Simulation summary

MnCo$_2$Pd$_5$ (Pm)
functional: PW91
total magnetic moment per atom: 1.12 Bohr magnetons per atom

Hg6SSe5 (P3m1)
functional: AM05
remark: doubtful
shear modulus (VRH average): 16.67 GPa
Hill-averaged Young's modulus: 45.96 GPa
single-crystal elastic constant C33: 90.18 GPa
single-crystal elastic constant C44: 14.68 GPa
aggregate shear-wave velocity V$_S$: 1.442 km/s
Debye temperature (elastic): 159.3 K

HfV$_2$TiO$_8$ (Pm), at 8 GPa
functional: HSE
largest local magnetic moment (spin contribution): 1.021 μ_B

VRu2NiSi2 (Pmc21)
functional: GGA-PBE
theoretical energy band gap: 0.00 eV

VAl$_5$ (R$\bar{3}$c), +1% biaxial strain in the (0001) plane
functional: GGA-PBE
density of electronic states g(E) within roughly 0.4 eV on either side of the Fermi level: 0.382 states/eV per atom
strain energy: 1.887 meV atom⁻¹
mean biaxial stress (tension positive): 1.908 GPa

PbHgTe$_2$ (P3m1)
functional: SevenNet-l3i5 (machine-learned potential)
V/N: 42.4 Å³ per atom

In$_2$SeS (R3m), +2.25% biaxial strain in the (0001) plane
functional: PET-OMAD-S+D3(BJ) (machine-learned potential)
strain energy: 7.297 meV atom⁻¹
mean biaxial stress (tension positive): 1.828 GPa

MoAs (I4$_1$md)
functional: r²SCAN
ρ: 8.748 g/cm3
⟨d$_{NN}$⟩: 2.551 angstrom
cell length a: 3.345 angstrom
lattice parameter c: 11.59 angstrom
⟨d⟩ from the Mo site to its 6 NNs: 2.555 angstrom